formula  symmetry  system  functional  remark  result
CoNiSi2  R3, no. 146  -  DFT (r2SCAN)  -  formation energy per atom -0.4 eV atom⁻¹
Ca6NiCu5As6  P-62m, no. 189  -  RPBE  -  DFT (RPBE) adsorption energy for C* 3.08 eV
Zr3Si  P4_2/n, no. 86  oxygen interstitial  DFT (r2SCAN)  -  single-atom oxygen binding energy in the host 5.01 eV; ΔV on adding one O atom 6.3 Å³; M_tot(host cell + one O atom) − M_tot(host cell) 0.00 μB
ordered MgTe0.5Se0.5  I-42d, no. 122  -  hybrid DFT (HSE06)  -  computed minimum vertical gap between the valence and conduction bands 3.27 eV; computed band gap including spin-orbit coupling 3.08 eV
Ba2GaVN4  Cmc2_1, no. 36  -  DFT (r2SCAN)  -  K0 90 GPa
Bi2Sn2S5  Pnma, no. 62  -  DFT (r2SCAN)  -  formation energy per atom -0.4 eV atom⁻¹
Mg6TiO8 (20-3)  C2/m, no. 12  -  DFT (r2SCAN)  -  surface energy γ 1.3 J/m²
Fe9Zn  Cmmm, no. 65  -  DFT (r2SCAN)  the magnetic order is undecided  net magnetization 0.0 μB per atom